DFT results

According to sX-LDA, A15 Nb3Si (Pm-3n) (+1.6% uniaxial strain along [001]) has a density of states N(E) averaged over approximately E_F ± 0.2 eV of 0.986 states/eV per atom.
According to BLYP, Ti2Rh (I4/mmm) (-3% uniaxial strain along [001]) has a density of states N(E) averaged over approximately E_F ± 0.2 eV of 0.563 states/eV per atom and a mean carrier speed at the Fermi energy of 3.703 10⁵ m/s.